Computed values

| compound | space group | functional | NN Co–P separation [Å] | NN La–P separation [Å] |
|---|---|---|---|---|
| La2Co12P7 | P-6 | r²SCAN | 2.12 | 2.91 |